{"compound": "NbRu", "space_group": "P4/nmm", "method": "DFT (PBEsol)", "density of states within about 0.2 eV of the Fermi level [states/eV per atom]": 1.027, "mean Fermi velocity [10⁵ m/s]": 2.933, "Drude plasma energy (mean over directions) [eV]": 4.885, "Drude plasma energy (in the basal plane) [eV]": 5.417, "Drude plasma energy (along c) [eV]": 3.591, "resistivity times mean free path, ρλ (mean over directions) [10⁻¹⁶ Ω m²]": 8.979}
{"compound": "ZrBa6Te3Se5", "space_group": "Fmm2, #42", "method": "SG4", "hole mass (harmonic mean over directions) [m_e]": 0.516}
{"compound": "LiThNS", "space_group": "R-3m", "method": "optB88-vdW", "mean electron effective mass [m_e]": 0.69}
{"compound": "CdRbCl3", "space_group": "P63/mmc, #194", "system": "-1.5% biaxial strain in the (10-10) plane", "method": "r2SCAN meta-GGA", "energy relative to the unstrained cell [meV/atom]": 1.589, "mean in-plane stress, positive in tension [GPa]": -0.601}
{"compound": "BaSrAuBi", "space_group": "F-43m", "method": "PBEsol+D3(BJ)", "remark": "doubtful: the gap is so narrow that the bands may be inverted", "hole mass (harmonic mean over directions) [m_e]": 0.147}
{"compound": "Al2AsSb", "space_group": "P3m1, #156", "method": "AM05", "formation energy [eV/atom]": -0.20}
{"compound": "Ga2AsSb", "space_group": "P3m1, #156", "method": "r2SCAN+D3(BJ)", "volume [Å³/atom]": 25.4}
{"compound": "AuCrZr2", "space_group": "Fm-3m, #225", "method": "r2SCAN meta-GGA", "remark": "doubtful: a missing or small moment may come from starting with too little spin, or none; without LO-TO splitting", "highest zone-center phonon frequency [cm-1]": 194}